compound  symmetry  theory  ΔH_f [eV per atom]  observed
triclinic Cs7NbIn3As5  P-1, triclinic  r2SCAN+rVV10  -0.64  -
Sc2Au17  R-3m  r2SCAN meta-GGA  -0.11  -
β-Rb2CO3  Pnma, orthorhombic  r2SCAN meta-GGA  -1.88  Rb2CO3 (P21/c): formation enthalpy -269.6 kcal/mol (298 K)
BaMgBiI  R-3m  r2SCAN+rVV10  -1.24  -
tetragonal LaGdTl6  P4/mmm, tetragonal  r2SCAN meta-GGA  -0.37  -
tetragonal TaMnPt2  P4/mmm, tetragonal  r2SCAN meta-GGA  -0.62  -
BaSm2Ti3O10  Cmcm  r2SCAN meta-GGA  -3.54  -
rhombohedral La4Ag2GaAl  R-3m, rhombohedral  r2SCAN meta-GGA  -0.39  -
monoclinic RaYAgS3  C2/m, monoclinic  r2SCAN+rVV10  -1.85  -
monoclinic SrPd2InSn  P21/m, monoclinic  r2SCAN meta-GGA  -0.73  -
Sr2YZn4Si4  Immm  r2SCAN meta-GGA  -0.48  -
Cs2TlCl4  I4/mmm  r2SCAN+rVV10  -1.79  -